Formula  Functional  Result
atomic Ni adsorbate on the NiSi2(111) surface with Si termination  rev-vdW-DF2  shortest Ni–Si bond length between adsorbate and surface 2.20 Å; nearest-neighbour distance from adsorbate Ni to surface Ni 2.57 Å
Ni(CH2CHCH2)/NiSi(111) with mixed Ni/Si termination  rev-vdW-DF2  shortest Ni–Si bond length between adsorbate and surface 2.18 Å; nearest-neighbour distance from adsorbate Ni to surface Ni 2.76 Å; shortest C–Si bond length between adsorbate and surface 1.95 Å; max. Ni-C bond length (adsorbate) 2.30 Å; max. C-H bond length (adsorbate) 1.10 Å; r_max(C–C), adsorbate-internal bonds 1.50 Å
Ni(CH3N(CH3)CH2CHN(CH3)CH3) adsorbed on Ni-terminated δ-Ni2Si(100) (axes b < a < c)  rev-vdW-DF2  shortest Ni–Si bond length between adsorbate and surface 2.33 Å; nearest-neighbour distance from adsorbate Ni to surface Ni 2.45 Å; shortest N–Ni bond length between adsorbate and surface 2.06 Å; d(Ni–N) in the adsorbate 1.98 Å; max. C-N bond length (adsorbate) 1.49 Å; d(Ni–C) in the adsorbate 1.94 Å